With DFT-PBEsol, we obtain for Ta₃Ru [Fm3̄m] a DOS within ~0.2 eV of EF of 0.579 states/eV per atom, an average electron speed at the Fermi level of 5.263 10⁵ m/s, a shear modulus (VRH average) of 93.69 GPa, a polycrystalline Young's modulus (Hill) of 249.3 GPa, a c11 of 395.1 GPa and a c12 of 170.0 GPa.
With HSE12, we obtain for SnGe₂ [P3̄m1] ((0001)-plane biaxial strain: +0.5%) a DOS within ~0.2 eV of EF of 0.021 states/eV per atom, a strain-induced change in total energy of 0.610 meV/atom and a mean in-plane stress (negative in compression) of 0.710 GPa.
With DFT-HSE06, we obtain for LaZnGa₂ [P4/mmm] a DOS within ~0.2 eV of EF of 0.327 states/eV per atom, an average electron speed at the Fermi level of 7.568 10⁵ m/s, a shear modulus (VRH average) of 42.47 GPa, a polycrystalline Young's modulus (Hill) of 103.1 GPa, a c11 of 107.9 GPa and a c12 of 30.08 GPa.
Calculations on CoNiCu₄ [P4/mmm] with DFT (LDA) yield a DOS within ~0.2 eV of EF of 0.754 states/eV per atom, a spin polarization near the Fermi level of -35.36 % and a maximum atom-resolved spin moment of 1.563 Bohr magnetons.
With GAM, we obtain for Ti₆Al₂C [P6̄2m] (at the lattice parameters of Ti₆Ga₂C) a DOS within ~0.2 eV of EF of 0.634 states/eV per atom.
Calculations on Ta₂V₅ [I4/mmm] with rMS-RPBEl yield a DOS within ~0.2 eV of EF of 1.554 states/eV per atom.
With r²SCAN+SOC, we obtain for ordered BaSn₀.₅Ge₀.₅ [Amm2] ((001)-plane biaxial strain: +0.75%) a DOS within ~0.2 eV of EF of 0.295 states/eV per atom and an average electron speed at the Fermi level of 3.092 10⁵ m/s.
With optB88-vdW, we obtain for SrMgZnGa₂ [I4̄m2] (external pressure of 4 GPa) a DOS within ~0.2 eV of EF of 0.406 states/eV per atom.
Calculations on MgHf₂Sn [P4/mmm] with DFT (LDA) yield a DOS within ~0.2 eV of EF of 0.778 states/eV per atom and an average electron speed at the Fermi level of 4.306 10⁵ m/s.
With DFT-HSE06, we obtain for Ta2SiGe [P2/m] a DOS within ~0.2 eV of EF of 0.318 states/eV per atom, an average electron speed at the Fermi level of 9.476 10⁵ m/s, a shear modulus (VRH average) of 95.04 GPa, a polycrystalline Young's modulus (Hill) of 243.5 GPa, a Poisson's ratio (Voigt–Reuss–Hill average) of 0.281 and a longitudinal acoustic velocity (polycrystalline average) of 5.122 km/s.
With DFT-PBEsol, we obtain for TaAg2 [Cmcm] a DOS within ~0.2 eV of EF of 0.627 states/eV per atom, a shear modulus (VRH average) of 51.60 GPa, a polycrystalline Young's modulus (Hill) of 139.9 GPa, a direction-averaged Drude plasma frequency of 3.570 eV, an orientationally averaged ρλ figure of merit of 15.70 10⁻¹⁶ Ω m² and a Poisson's ratio (Voigt–Reuss–Hill average) of 0.356.
Calculations on A15 V₃Ir [Pm3̄n] with BEEF-vdW yield a DOS within ~0.2 eV of EF of 0.677 states/eV per atom.
Calculations on TaNbMo4 [P-3m1] with DFT (LDA) yield a DOS within ~0.2 eV of EF of 0.514 states/eV per atom.
With DFT-r2SCAN, we obtain for BaIn2Ga2 [I4/mmm] (at 2 GPa) a DOS within ~0.2 eV of EF of 0.201 states/eV per atom.
Calculations on CaAg2 [Imma] (+3% biaxial strain in the (010) plane) with HISS yield a DOS within ~0.2 eV of EF of 0.331 states/eV per atom, a strain-induced change in total energy of 14.02 meV/atom and a mean in-plane stress (negative in compression) of 2.842 GPa.
Calculations on TiCo₂In [Fm3̄m] with PBEsol+SOC yield a DOS within ~0.2 eV of EF of 0.468 states/eV per atom, a maximum atom-resolved spin moment of 0.650 Bohr magnetons and a largest magnitude of the atomic orbital moment μL of 0.024 Bohr magnetons.